Computed values

clean wurtzite ZnO(10-10), F atom (bonded to 3 Zn of the surface) of reacted MoF6 (split into F5MoO (with O from the slab, on Zn) and F (on Zn)), θ = 0.75 nm⁻² by HSE06 ΔSCF on r2SCAN+rVV10 geometries (remark: its lab check passed, but had no case like this; other products may be lower) -> binding energy E_b of the fluorine 1s level with respect to the vacuum level of the surface without adsorbates (calibrated to one measured line) 690.25 eV
(001)-oriented monoclinic HfO2 after surface hydroxylation (7.6 × 10¹⁴ OH/cm² in bridging sites), F atom (bonded to Mo; F-Mo 1.85 Å; one of 3 alike) of intact adsorbed MoF6, θ = 0.95 nm⁻² by r2SCAN ΔSCF on r2SCAN+rVV10 geometries (remark: its lab check passed, but had no case like this; at best metastable, as a reacted form is lower; less sure, as electrons probably drifted into a level that the hole pulls down) -> binding energy E_b of the fluorine 1s level with respect to the vacuum level of the surface without adsorbates (calibrated to one measured line) 689.57 eV